polar orthorhombic (Pca21) ZrO2 with Ga on 6.25% of the cation sites and compensating vacancies on 1.56% of the O sites, clamped to the polar phase's (111) plane at +2% biaxial strain, in its own lowest orientation, one quasi-random Zr30Ga2O63 cell / DFT-r2SCAN (remark: not checked against measurements) / theoretical band gap Eg (counting any defect levels) 4.02 eV
tetragonal (P42/nmc) Hf0.5Zr0.5O2, clamped to the polar phase's (101) plane at +2% biaxial strain, in its own lowest orientation, one quasi-random Hf16Zr16O64 cell / HSE06 on r2SCAN+rVV10 geometries (remark: not checked against measurements; the tetragonal cell is distorted, and is tetragonal only on average) / theoretical band gap Eg 5.96 eV
Sr4Ti3O10:Pb (Ruddlesden-Popper structure, 4 Pb in place of Sr per 2 f.u.), lowest arrangement found, stress-free, space group P1 / DD-PBE0 on r2SCAN+rVV10 geometries (remark: not checked against measurements; its symmetry isn't settled) / theoretical band gap Eg 3.15 eV
rock salt GaN with Mg on 6.25% of the cation sites and Mo on 2.08% of the cation sites, stress-free, one quasi-random Ga44Mg3MoN48 cell / r2SCAN+rVV10 (remark: the same calculation in HSE06 missed its lab check) / theoretical band gap Eg (counting any defect levels) 1.34 eV
AlN:Mg,Hf (16.7 and 16.7 cat%, respectively), layered hexagonal structure with the layers fixed flat, clamped to the wurtzite phase's (0001) plane at +3% biaxial strain, one quasi-random Al32Mg8Hf8N48 cell / DFT-PBEsol (remark: the same calculation in HSE06 missed its lab check) / theoretical band gap Eg (counting any defect levels) 0.98 eV
wurtzite AlN co-doped with Li (2.08% of cation sites) and Si (4.17% of cation sites), stress-free, one quasi-random Al45Si2LiN48 cell / HSE06 on r2SCAN+rVV10 geometries (remark: this method missed its lab check) / theoretical band gap Eg (counting any defect levels) 4.78 eV
α-In2Se3-type In2S2Se QL, atomic order S-In-S-In-Se (bottom first), relaxed from a polar start, fourfold metal below and sixfold above / DFT-r2SCAN (remark: not checked against measurements; another form is lower than the polar one) / theoretical band gap Eg 0.92 eV
aluminum-doped HfO2 in the polar Pca2_1 phase, Al on 12.5% of cation sites with compensating V_O on 3.12% of O sites, clamped to the polar phase's (001) plane at -2% biaxial strain, in its own lowest orientation, one quasi-random Hf28Al4O62 cell / r2SCAN+rVV10 (remark: not checked against measurements) / theoretical band gap Eg (counting any defect levels) 4.31 eV
Pca2₁ Hf0.5Zr0.5O2 with 6.25% Ce on the cation sites, (001) film at +3% biaxial strain, one quasi-random Hf15Zr15Ce2O64 cell, uniform polarization reversal with oxygen crossing the cation planes, through Pbcm / HSE06 on r2SCAN+rVV10 geometries / theoretical band gap Eg (at the transition state) 3.33 eV
beryllium-doped ZrO2 in the polar Pca2_1 phase, Be on 3.12% of cation sites with compensating V_O on 1.56% of O sites, (001) film at +2% biaxial strain, one quasi-random Zr31BeO63 cell, uniform polarization reversal with the polar and spacer layers swapping roles / HSE06 on r2SCAN+rVV10 geometries / theoretical band gap Eg (at the transition state) 5.41 eV
AlN:Mg,W (37.5 and 12.5 cat%, respectively), layered hexagonal structure with the layers fixed flat, stress-free, one quasi-random Al24Mg18W6N48 cell / HSE06 on r2SCAN+rVV10 geometries (remark: this method missed its lab check; a structure wasn't relaxed in its final electronic state; a structure has almost no gap, so the k-mesh may be too coarse) / theoretical band gap Eg (counting any defect levels) 0.00 eV
rutile-based superlattice of TiO2 and GeO2 layered parallel to the (101) plane, 3 and 1 cation planes in turn, stress-free, space group P21/c / DD-PBE0 on r2SCAN+rVV10 geometries (remark: not checked against measurements) / theoretical band gap Eg 3.30 eV
t-phase HfO2 (P42/nmc) anion-doped with Se on 1.56% of the anion sublattice, stress-free, Hf32O63Se cell / DFT-PBEsol (remark: not checked against measurements; the tetragonal cell is distorted, and is tetragonal only on average) / theoretical band gap Eg (counting any defect levels) 3.36 eV
polar orthorhombic (Pca21) Hf0.5Zr0.5O2 with Sn on 6.25% of the cation sites, clamped to the polar phase's (001) plane at 0% biaxial strain, in its own lowest orientation, one quasi-random Hf15Zr15Sn2O64 cell / HSE06 on r2SCAN+rVV10 geometries (remark: not checked against measurements) / theoretical band gap Eg (counting any defect levels) 5.42 eV
monoclinic (P21/c) HfO2 with Ca on 6.25% of the cation sites and compensating vacancies on 3.12% of the O sites, clamped to the polar phase's (001) plane at +2% biaxial strain, in its own lowest orientation, one quasi-random Hf30Ca2O62 cell / HSE06 on r2SCAN+rVV10 geometries (remark: not checked against measurements) / theoretical band gap Eg (counting any defect levels) 5.12 eV
wurtzite ZnO co-doped with Na (4.17% of cation sites) and In (4.17% of cation sites), stress-free, one quasi-random Zn44Na2In2O48 cell, uniform polarization reversal through the layered hexagonal structure / HSE06 on r2SCAN+rVV10 geometries / theoretical band gap Eg (at the transition state) 2.47 eV
holmium-doped HfO2 in the polar Pca2_1 phase, Ho on 18.8% of cation sites with compensating V_O on 4.69% of O sites, stress-free, one quasi-random Hf26Ho6O61 cell / HSE06 on r2SCAN+rVV10 geometries (remark: not checked against measurements; the polar phase is strongly distorted; 4f levels left out) / theoretical band gap Eg (counting any defect levels) 5.54 eV
strontium-doped Hf0.5Zr0.5O2 in the polar Pca2_1 phase, Sr on 3.12% of cation sites with compensating V_O on 1.56% of O sites, (001) film at 0% biaxial strain, one quasi-random Zr16Hf15SrO63 cell, uniform polarization reversal through the tetragonal structure / HSE06 on r2SCAN+rVV10 geometries / theoretical band gap Eg (at the transition state) 5.38 eV
oxygen-deficient ferroelectric o-phase ZrO2 (Pca2_1), uncompensated, O-site vacancy fraction 3.12%, clamped to the polar phase's (001) plane at +2% biaxial strain, in its own lowest orientation, Zr32O62 cell / HSE06 on r2SCAN+rVV10 geometries (remark: not checked against measurements) / theoretical band gap Eg (counting any defect levels) 2.14 eV
wurtzite-type Al0.75Sc0.25N containing Zr at 6.25% of cation sites and charge-balancing cation vacancies at 2.08% of cation sites, (0001) film at +2% biaxial strain, one quasi-random Al32Sc12Zr3N48 cell, lowest unconstrained path found for polarization reversal in 48 formula units / HSE06 on r2SCAN+rVV10 geometries / theoretical band gap Eg (at the transition state) 3.39 eV
magnesium-doped HfO2 in the polar Pca2_1 phase, Mg on 6.25% of cation sites with compensating V_O on 3.12% of O sites, (001) film at -2% biaxial strain, one quasi-random Hf30Mg2O62 cell, uniform polarization reversal with oxygen crossing the cation planes, through Pbcm / HSE06 on r2SCAN+rVV10 geometries / theoretical band gap Eg (at the transition state) 4.87 eV
polar orthorhombic (Pca21) HfO2 with Ti on 12.5% of the cation sites, (111) film at +2% biaxial strain, one quasi-random Hf28Ti4O64 cell, uniform polarization reversal with oxygen crossing the cation planes, through Pbcm / HSE06 on r2SCAN+rVV10 geometries / theoretical band gap Eg (at the transition state) 4.47 eV
wurtzite Zn0.67Mg0.33O with Ce on 4.17% of the cation sites and compensating vacancies on 4.17% of the cation sites, stress-free, one quasi-random Zn28Mg16Ce2O48 cell, lowest unconstrained path found for polarization reversal in 48 formula units / HSE06 on r2SCAN+rVV10 geometries / theoretical band gap Eg (at the transition state) 3.22 eV
N,H-codoped monoclinic HfO2 (P21/c) with N on 3.12% and H on 3.12% of anion sites, stress-free, Hf32O60N2H2 cell / HSE06 on r2SCAN+rVV10 geometries (remark: not checked against measurements) / theoretical band gap Eg (counting any defect levels) 5.27 eV